First-principles data

According to DFT-PBEsol, the band of the umbrella of SiH3 bonded to Ge (2 modes per cell) at the reacting site after the step Si2H6(g) → SiH3* + SiH3* (at the two atoms of one dimer (bare Ge and bare Ge)) on otherwise hydrogen-saturated 2×1 silicon (001) surface (supercell cross-section 2.4 nm²) (remark: the product may have lower forms) has a harmonic freq. (intensity-weighted avg.) of 799 1/cm.

At the HSE06 at r²SCAN's lattice level, silicon-site aluminum complexed with oxygen-site carbon in alpha-quartz SiO₂ (charge +3, C1 symmetry, local vibrational mode: the only one, mainly a stretch of O-C) (remark: its lab check passed, but had no case like this; the structure may be metastable in r2SCAN) shows a wave number within the harmonic approximation of 2418 1/cm.

According to HSE06 at r²SCAN's lattice, Si on Hf's site next to Ta on Hf's site in monoclinic HfO2 (P21/c) (charge +1, C1 symmetry, local vibrational mode: the highest of 2, mainly a stretch of O-Si) (remark: its lab check passed, but had no case like this) has a wave number within the harmonic approximation of 947 1/cm.

At the r²SCAN+rVV10 level, the band of the symmetric C-H stretch of CH3 bonded to C (mixed with the antisymmetric C-H stretch of CH3 bonded to O; 2 modes per cell) at the reacting site after the step N-H* + Hf(MeCp)2Me(OMe) → N-Hf(MeCp)2(OMe)* + CH4 on β-Si₃N₄(0001) (NH₂: 6.0 nm⁻², NH: 6.0 nm⁻²) (supercell cross-section 1.5 nm²) (remark: such values missed their lab check in r2SCAN+rVV10; the product may have lower forms) shows a harmonic freq. (intensity-weighted avg.) of 3012 1/cm, an anharmonic vibrational frequency in the Morse approximation of 2882 1/cm and a harmonic frequency ω of the deuterated analog (D for H) of 2167 1/cm.

At the DFT-PBEsol level, the band of the bend of OH bonded to two Al (the highest in wavenumber of 3 such; 8 modes per cell) at the reacting site before the step O-H* + MoOCl4 → O-MoOCl3* + HCl on hydroxylated α-Al2O3(0001), with 15.3 bridging OH per nm² (1.4 nm² cell) (remark: such values missed their lab check in r2SCAN+rVV10; less sure, as it couples to atoms that were held) shows a harmonic freq. (intensity-weighted avg.) of 897 1/cm.

According to ωB97X-D3(BJ), gaseous NbF2Cl⁻ (quartet, anion of: chlorodifluoroniobium) (remark: a ground state's spin is unsure) has a harmonic wave number ν̃ of vibration 1 of 6 in order of increasing energy of 81 1/cm, a harmonic wave number ν̃ of vibration 2 of 6 in order of increasing energy of 93 1/cm, a harmonic wave number ν̃ of vibration 3 of 6 in order of increasing energy of 135 1/cm, a harmonic wave number ν̃ of vibration 4 of 6 in order of increasing energy of 322 1/cm, a harmonic wave number ν̃ of vibration 5 of 6 in order of increasing energy of 549 1/cm and a harmonic wave number ν̃ of vibration 6 of 6 in order of increasing energy of 554 1/cm.

According to rev-vdW-DF2, the band of the Ge-O stretch of OH bonded to Ge (3 modes per cell) at the reacting site before the step O-H* + SiMe3(NMe2) → O-SiMe3* + HNMe2 on Ge(100)-(2×1) with 0.5 ML OH and 0.5 ML H (one of each on every dimer, OH all on one side of the row) (supercell cross-section 1.3 nm²) has a harmonic freq. (intensity-weighted avg.) of 614 1/cm.

According to DFT-r2SCAN, zinc-site aluminum complexed with oxygen-site nitrogen in B4 ZnO (charge 0, Cs symmetry, local vibrational mode: the 5th highest of 9) (remark: its lab check passed, but had no case like this; may lie within the host's longitudinal optical band) has a wave number within the harmonic approximation of 612 1/cm and a harmonic vibrational frequency with the defect's ¹⁴N replaced by ¹⁵N of 597 1/cm.